Simulation summary

When polar o-Hf₀.₅Zr₀.₅O₂ with 6.25% of the cations replaced by Er and 1.56% of the O sites left vacant as compensation ((001) film, +2% biaxial strain, one Hf₁₅Zr₁₅Er₂O₆₃ SQS, lowest-barrier unconstrained switching path found, 32 f.u.) is calculated with LDA (remark: not checked against measurements; the path passes a structure below both polar states; may be too low; its saddle is one of uniform reversal), the switching barrier is 17.1 meV per formula unit.
When Mg,Ta-codoped polar orthorhombic HfO₂ (Pca2₁) with 6.25% Mg and 12.5% Ta on the cation sites (zero stress, one Hf₂₆Ta₄Mg₂O₆₄ SQS supercell, coherent switching, oxygen moving across the cation planes, Pbcm pathway) is calculated with PBEsol (remark: not checked against measurements), the switching barrier is 168.4 meV per formula unit, the energy of the reversed state relative to the start, with the dopants left in place is 3.8 meV per formula unit and the spontaneous polarization (half the charge switched along c) is 69.8 μC/cm².